Computed values

r2SCAN predicts that a free-standing 0.83 nm diameter [001] nanowire of CuAl2 (I4/mcm) (18 atoms per repeat, as Al12Cu6) has a density of states at the Fermi level of 0.325 states/(eV atom).

r²SCAN-D4/SMD//B3LYP-D4 gives the aqueous cleavage of the Si-O bond of Si(OH)-O at a bridgehead of the cage Si(OSiH2O)3SiH (a cluster model of SiO2) by HF2⁻ (3 further explicit waters, etchant at 1 mol/L, associative path) (remark: this method missed its lab check) a ΔG‡ at 25 °C (maximum rise in G from the reactants or any prior minimum) of 39.3 kJ/mol and a log₁₀(k_TST/s⁻¹) per bond (25 °C, [etchant] = 1 M) of 5.9.